Simulation summary

Crystal & System & Method & Wiberg bond index of the Hf–O bond to the leaving group & Partial charge on the central Hf from IAO population analysis [e] & Leaving O atom charge (IAO) [e] & new-bond Hf–F Wiberg index \\
\hline
first intermediate in the aqueous cleavage of the Hf-O bond of Hf(OSiH3)2(OH)-OSiH3 (a cluster model of a silicate of Hf) by HF with H3O⁺ & 3 further explicit waters, etchant at 1 mol/L, its parts already together, a path on which the metal first binds the new group; at this point: with the bond whole and a new group other than water on the metal & ωB97M-V/SMD//B3LYP-D4 & 0.52 & 1.76 & -0.95 & 0.67 \\